Task: estimate the r²SCAN result for Pd<sub>8</sub>Mg<sub>2</sub>Si [No. 71].
Answer: ρ × λ (worst axis) 18.8 ×10⁻¹⁶ Ω m²

Q: What does r²SCAN give for Cr2Pd9Sn [P4/mmm]?
A: The stiffness matrix element C<sub>11</sub> is 207 GPa, the stiffness matrix element C<sub>12</sub> is 146 GPa, the stiffness matrix element C<sub>13</sub> is 151 GPa, the stiffness matrix element C<sub>33</sub> is 204 GPa, the stiffness matrix element C<sub>44</sub> is 84.3 GPa and the stiffness matrix element C<sub>66</sub> is 79.2 GPa.

Task: estimate the r2SCAN+rVV10 result for C<sub>26</sub>H<sub>20</sub>CoN<sub>10</sub>S<sub>2</sub> [No. 12].
Answer: average atomic basin volume of cobalt from Bader analysis 9.2 Å3, average atomic basin volume of carbon from Bader analysis 10.1 Å3, average atomic basin volume of nitrogen from Bader analysis 13.4 Å3, average atomic basin volume of hydrogen from Bader analysis 6.3 Å3 and average atomic basin volume of sulfur from Bader analysis 33.4 Å3

Q: What does r2SCAN+rVV10 give for Y<sub>2</sub>Tl<sub>3</sub>SbS<sub>6</sub> [No. 12]?
A: The modulus of rigidity (G) is 28.3 GPa, the Young's modulus (Y) is 71.9 GPa, the Poisson's coefficient ν is 0.27, the mass density is 5.95 g/cm^3, the inverse volume compressibility is 52.0 GPa and the universal anisotropy index A^U is 0.88.

Task: estimate the r2SCAN+U result for CdZnCo2F8 [Cmmm].
Answer: E_above_hull 23 meV atom⁻¹ and mass density 4.96 g/cm^3

Q: What does r2SCAN shifted to the HSE06 gap give for K<sub>6</sub>U<sub>5</sub>O<sub>23</sub>As<sub>2</sub> [No. 14]?
A: The direct absorption edge (α = 1 μm⁻¹) is 3.88 eV, the calculated onset–gap separation (E<sub>onset</sub> − E<sub>gap</sub>) is 0.07 eV, the direct absorption edge (α = 10 μm⁻¹) is 4.62 eV, the direct-transition absorption coefficient α(589 nm) is 0.00 per μm and the theoretical maximum power conversion efficiency of a 0.5 μm thick solar cell from direct absorption is 0.1 %.

Q: What does r²SCAN give for CaScAl2 [P4/mmm]?
A: The incompressibility is 55 GPa.

Task: estimate the r²SCAN result for MgFeGe [P4/nmm].
Answer: ρ × λ (worst axis) 27.4 ×10⁻¹⁶ Ω m² and current spin polarisation P 68 %

Q: What does HSE give for HgZnP2O7 [C2]?
A: The calculated smallest direct gap is 4.62 eV, the bandgap calculated with spin–orbit coupling (SOC) is 3.85 eV and the calculated E<sub>g</sub>^dir (with SOC) is 4.58 eV.

Q: What does r²SCAN give for Rh<sub>3</sub>MnLa<sub>2</sub>As<sub>4</sub> [No. 115]?
A: The shortest Rh–As bond length is 2.45 angstrom, the shortest Mn–As bond length is 2.58 angstrom and the shortest La–As bond length is 3.25 angstrom.

Task: estimate the r2SCAN+rVV10 result for C<sub>11</sub>H<sub>9</sub>NO<sub>2</sub> [No. 2].
Answer: stiffness matrix element C<sub>45</sub> -0.1 GPa, stiffness matrix element C<sub>46</sub> -1.8 GPa and stiffness matrix element C<sub>56</sub> -0.5 GPa

Q: What does r2SCAN+U give for MnSc2CrO6 [P21/c]?
A: The hole eff. mass (b direction) is 2.7 m_0, the hole eff. mass (5° from bc-plane normal) is 4.3 m_0 and the hole effective mass m<sub>h</sub>* at 5° from [001] is 8.3 m_0.

Task: estimate the r2SCAN shifted to the HSE06 gap result for NaAgAl2S4 [I-42m].
Answer: long-wavelength index of refraction 2.12, high-frequency dielectric constant ε<sub>∞</sub> 4.48, real part of the complex refractive index at 589 nm 2.19, Δn (long-wavelength limit) 0.068, Δn(589 nm) 0.076 and Abbe coefficient 20

Q: What does r²SCAN give for GaCa<sub>6</sub>Si<sub>2</sub> [No. 71]?
A: The average Ca Bader charge is 1.23 e, the average Ga Bader charge is -2.49 e and the average Si Bader charge is -2.14 e.

Task: estimate the r²SCAN result for Co<sub>5</sub>Hf<sub>3</sub>B<sub>2</sub> [No. 127].
Answer: formation energy -0.48 eV per atom

Task: estimate the r²SCAN result for Zn<sub>3</sub>Ca<sub>4</sub>Si [No. 25].
Answer: real part of the relative permittivity at 633 nm -7.6 and imaginary part of the dielectric function at 633 nm 8.7

Task: estimate the r2SCAN+rVV10 result for C20H20I2N8 [P-1].
Answer: calculated electronic band gap 2.69 eV

Task: estimate the r2SCAN+rVV10 result for La$_2$YZnTe$_5$ [Cmc2$_1$, no. 36].
Answer: electronic DOS at the Fermi energy 0.24 per eV per atom

Q: What does r²SCAN give for GaAuY<sub>2</sub> [No. 38]?
A: The stiffness matrix element C<sub>11</sub> is 129 GPa, the stiffness matrix element C<sub>12</sub> is 69.7 GPa, the stiffness matrix element C<sub>13</sub> is 56.2 GPa, the stiffness matrix element C<sub>22</sub> is 108 GPa, the stiffness matrix element C<sub>23</sub> is 48.9 GPa and the stiffness matrix element C<sub>33</sub> is 142 GPa.

Task: estimate the r2SCAN+rVV10 result for CsI<sub>5</sub> [No. 63].
Answer: closest I–I contact distance 2.81 angstrom and shortest Cs–I bond length 3.77 angstrom

Task: estimate the r²SCAN result for Pd<sub>4</sub>YSr<sub>2</sub>Sb<sub>3</sub> [No. 115] (remark: metallic, and in good metals electrons carry most of the heat).
Answer: B/G 3.86, longitudinal sound velocity 3.78 km/s, v<sub>t</sub> 1.66 km/s, mean sound speed 1.87 km/s, Debye temperature T<sub>D</sub> 194 K and κ<sub>min</sub> 0.48 W/(m·K)

Task: estimate the r²SCAN result for Rh<sub>3</sub>RuLa<sub>2</sub> [No. 194].
Answer: modulus of rigidity (G) 42.2 GPa, Young's modulus (Y) 115 GPa, Poisson's coefficient ν 0.37, mass density 10.2 g/cm^3, inverse volume compressibility 145 GPa and universal anisotropy index A^U 0.68

Q: What does r²SCAN give for ScHfNi10 [Pmmm]?
A: The formation energy is -0.26 eV per atom.

Q: What does r²SCAN give for W<sub>3</sub>La<sub>2</sub>Si<sub>4</sub> [No. 14]?
A: The bandgap calculated with spin–orbit coupling (SOC) is 0.00 eV.

Q: What does r²SCAN give for IrLaSr<sub>2</sub>O<sub>6</sub> [No. 12]?
A: The ∂E<sub>g</sub>/∂p is -9.6 meV/GPa, the calculated band gap volume deformation potential is 1.26 eV, the calculated hydrostatic deformation potential of the lowest direct gap (dE/d ln V) is 1.19 eV, the logarithmic derivative of the magnetic moment with respect to volume is 0.20 and the inverse volume compressibility is 131 GPa.

Q: What does r²SCAN give for Ga<sub>4</sub>CuY [No. 63] (remark: metallic, and in good metals electrons carry most of the heat)?
A: The B/G is 2.52, the longitudinal sound velocity is 4.38 km/s, the v<sub>t</sub> is 2.23 km/s, the mean sound speed is 2.50 km/s, the Debye temperature T<sub>D</sub> is 288 K and the κ<sub>min</sub> is 0.73 W/(m·K).

Task: estimate the r2SCAN+rVV10 result for ordered AuBr<sub>0.75</sub>Cl<sub>0.25</sub> [No. 35].
Answer: DOS effective mass m*<sub>DOS</sub> (holes) 1.4 m_0, valence band effective density of states N<sub>v</sub> at room temperature 4e+19 per cm³ and energy separation between the two highest valence bands 0.06 eV

Q: What does r²SCAN give for PbPuF6 [R-3m]?
A: The magnitude of the Pu spin magnetic moment with spin-orbit coupling is 3.35 μ_B and the spin contribution to the total magnetic moment with SOC is 3.84 μB per formula unit.

Q: What does r²SCAN give for Ga<sub>8</sub>Rh<sub>3</sub>Tb<sub>3</sub> [No. 71]?
A: The ħω_p (intraband, unscreened) is 3.14 eV, the minimum principal-axis bare plasma energy ħω_p,min is 2.28 eV, the energy of the lowest plasmon mode is 14.31 eV, the absorptance averaged over the solar spectrum in the opaque limit is 44 %, the luminous transmittance of a 10 nm thick film is 23 % and the hyperbolic window width is 0.00 eV.

Q: What does r²SCAN give for MnFe3Te4 [Cm]?
A: The shortest Fe–Te bond length is 2.62 angstrom and the shortest Mn–Te bond length is 2.70 angstrom.

Q: What does r2SCAN+rVV10 shifted to the HSE06 gap give for AgKRbCl<sub>3</sub> [No. 11]?
A: The direct absorption edge (α = 1 μm⁻¹) is 4.15 eV, the calculated onset–gap separation (E<sub>onset</sub> − E<sub>gap</sub>) is 0.04 eV, the direct absorption edge (α = 10 μm⁻¹) is 6.43 eV, the direct-transition absorption coefficient α(589 nm) is 0.00 per μm and the theoretical maximum power conversion efficiency of a 0.5 μm thick solar cell from direct absorption is 0.0 %.

Q: What does r2SCAN+U give for AgCuS<sub>2</sub>O<sub>8</sub> [No. 148]?
A: The V<sub>zz</sub>(Ag) is 4.24 ×10²¹ V/m², the η of the EFG at Ag is 0.00, the V<sub>zz</sub>(Cu) is -1.73 ×10²¹ V/m², the η of the EFG at Cu is 0.00, the magnitude of C<sub>Q</sub>(Cu) is 9.23 MHz and the highest-frequency Cu NQR line is 4.61 MHz.